Computed values

## TlCuSnN2 [P-4m2]
GGA-PBEsol results
density of states within about 0.2 eV of the Fermi energy: 0.247 states/eV per atom

## InCuH2O2 [No. 115], at a pressure of 2 GPa
GGA-PBE results
remark: doubtful
density of states within about 0.2 eV of the Fermi energy: 0.104 states/eV per atom

## Ga2S2Se [No. 164], at a pressure of 2 GPa
RPBE+D3 results
density of states within about 0.2 eV of the Fermi energy: 0.407 states/eV per atom

## Ti [Im-3m]
GGA-PBEsol results
density of states within about 0.2 eV of the Fermi energy: 2.142 states/eV per atom
mean carrier speed at the Fermi energy: 3.101 10⁵ m/s

## B2 WMo [No. 221]
GGA-PBE results
density of states within about 0.2 eV of the Fermi energy: 0.520 states/eV per atom
mean carrier speed at the Fermi energy: 6.235 10⁵ m/s

## ZrSi2Nb2N5 [No. 160]
r2SCAN+rVV10 results
remark: doubtful
density of states within about 0.2 eV of the Fermi energy: 0.339 states/eV per atom

## Ni2GeSi [No. 26], -1.2% (001) biaxial strain
DFT-LDA results
density of states within about 0.2 eV of the Fermi energy: 0.274 states/eV per atom

## Nb3Al5 [No. 47], -1.5% (001) biaxial strain
GGA-PBEsol results
density of states within about 0.2 eV of the Fermi energy: 0.494 states/eV per atom
direction-averaged in-plane stress σ_ip (positive for tension): -3.854 GPa

## NbC [No. 187]
GGA-PBE results
density of states within about 0.2 eV of the Fermi energy: 0.834 states/eV per atom
mean carrier speed at the Fermi energy: 3.594 10⁵ m/s

## Pt2Al3 [No. 164], at a pressure of 8 GPa
GGA-PBEsol results
density of states within about 0.2 eV of the Fermi energy: 0.171 states/eV per atom

## Hf2Cd [I4/mmm], on the lattice of Ti2Cd
GGA-PBE results
density of states within about 0.2 eV of the Fermi energy: 0.622 states/eV per atom
mean carrier speed at the Fermi energy: 4.161 10⁵ m/s
free-carrier plasma energy averaged over all directions: 4.844 eV
ω_p (basal plane): 5.051 eV
ω_p ∥ c: 4.401 eV
product of resistivity and electron mean free path, averaged over directions: 11.81 10⁻¹⁶ Ω m²

## Co3NiSi4 [No. 146], +1.2% [0001] uniaxial strain
DFT-LDA results
density of states within about 0.2 eV of the Fermi energy: 0.385 states/eV per atom
E(ε) − E(0): 1.429 meV atom⁻¹
axial stress under uniaxial loading (tensile positive): 3.779 GPa